First-principles data

When GeSnSeTe in R3m is calculated with PET-OMat-S (machine-learned potential), the lowest zone-centre optic mode frequency (negative when imaginary) is 51.72 cm⁻¹.
We ran PBE on CuPt-type GaAs0.5Sb0.5 and found that its E_f is -0.22 eV atom⁻¹.
We ran SevenNet-l3i5 (machine-learned potential) on Ta2Br in C2/m and found that its Hill shear modulus is 20.27 GPa, its aggregate Young's modulus Y (VRH) is 58.06 GPa, its Voigt-Reuss-Hill Poisson ratio ν_VRH is 0.432, its polycrystalline longitudinal elastic wave velocity vl is 3.686 km s⁻¹, its polycrystalline transverse sound velocity is 1.274 km s⁻¹ and its elastic Debye temperature θD is 160.0 K.
We ran SCAN on SnTe in R-3m (on the lattice of GeTe) (remark: doubtful) and found that its density of states within about 0.2 eV of the Fermi energy is 0.147 states/eV per atom.
We ran PET-MAD-S 1.6 (machine-learned potential) on Nb2WMo in Cmm2 (-0.8% uniaxial strain along [100]) and found that its atomic volume is 16.9 Å³/atom.
When Nb3Zr5 in Pm (on the lattice of Ti5Nb3) is calculated with PBEsol, the density of states within about 0.2 eV of the Fermi energy is 0.989 states/eV per atom.
We ran PBEsol on Cu2AlSn in P-6m2 and found that its E_f is -0.05 eV atom⁻¹.
When Sr6N2BiSb in Fm-3m is calculated with HSE06@PBE, the calculated smallest direct gap is 1.189 eV.
We ran PBEsol on KCsSiF6 in F-43m (+0.75% uniaxial strain along [110]) and found that its ρ is 3.333 g cm⁻³, its mean nearest-neighbour distance is 2.007 angstrom, its shortest F–neighbor distance in the first coordination shell is 1.711 angstrom, its longest center-to-vertex distance in the F coordination polyhedron is 1.712 angstrom and its mean strain normal to the load axis is -0.259 %.
When TiZnTeO6 in Cm is calculated with LDA, the E_f is -2.03 eV atom⁻¹.
We ran HSE06@PBE on CsCaBr2I in Pmma and found that its calculated smallest direct gap is 4.736 eV.
We ran revTPSS on a sheet of SnGeBi4Te8 and found that its calculated band-gap energy is 0.70 eV.
We ran r2SCAN on InScO3 in C2/m and found that its reciprocal of the direction-averaged inverse hole effective mass is 2.748 m0.
When Ca3GeS in Pm-3m is calculated with LDA, the relative energy E_rel (reference: Imma structure) is 170.6 meV atom⁻¹.
We ran LDA on NbTi4N5 in R-3m (-1.5% uniaxial strain along [0001]) and found that its atomic volume is 9.3 Å³/atom.
When Cu2AgNi in I-4m2 (+2.4% uniaxial strain along [110]) is calculated with r2SCAN, the unit-cell edge length a is 3.760 angstrom, the lattice constant c is 7.194 angstrom, the ρ is 9.591 g cm⁻³, the mean nearest-neighbour distance is 2.602 angstrom, the shortest Cu–neighbor distance in the first coordination shell is 2.602 angstrom and the longest center-to-vertex distance in the Cu coordination polyhedron is 2.686 angstrom.